InAl4As4Sb (I-4m2), at 8 GPa / DSH / calculated lowest direct bandgap 1.837 eV / optical transition energy (median) 5.270 eV
BeCdHgS3 (P3m1) / HSE06 / E_f -0.56 eV atom⁻¹
BaSrSnS4 (P21/m) / GLLB-SC / calculated E_gap 4.17 eV
Sc2HfTiRu2Co2 (P4mm) / PBEsol / cell volume per atom 14.9 Å^3/atom